Simulation summary

According to PBEsol, AgZnCdTlS₄ [I-4, no. 82] (remark: doubtful: the gap is so narrow that the bands may be inverted) has a CBM effective mass of 0.05 m₀.
At the r²SCAN+SOC level, CsLiCdTe2 [I-4m2] shows a CBM effective mass of 0.20 m₀.